formula, space group, method, remark, magnetization M [μB/atom]
Bi1 K1 Ti2 W5, P4/nmm, r²SCAN+rVV10, -, 0.00
KCu3O4, Pm-3n, r²SCAN+U+rVV10, -, 0.00
Hf4 N9 Ti2 Zr2, Immm, r2SCAN, -, 0.00
Al2Se3 (aluminum selenide), P61, r2SCAN, -, 0.00
O13 Ti10, C2/m, r2SCAN, -, 0.00
Ni15Zn12Al2As2, R-3m, r2SCAN, the magnetic order is undecided, 0.05
Li2CrO4 (lithium chromate), R-3, r2SCAN, -, 0.00
Cr2O5 (dichromium pentoxide), Pnma, r²SCAN+U, -, 0.00
Ag1 Au1 O2 Pb1, C2/c, r2SCAN, -, 0.00
Ga4 In2 Mg5 O24 P4, C2/m, r2SCAN, -, 0.00
Au1 In11 Se36 Si12, C2, HSE06+D3, -, 0.00
Hf2N, P-3m1, r2SCAN, -, 0.00
TbLu3Fe4Si8, Pm, r2SCAN, 4f moments left out, 0.00
O4 Sb1 Sc1, Pnc2, r²SCAN+rVV10, -, 0.00
I1 Pd7 Ti1, P-1, r²SCAN+rVV10, -, 0.00
Mn1 Si5 Th3, P-62m, r2SCAN, -, 0.00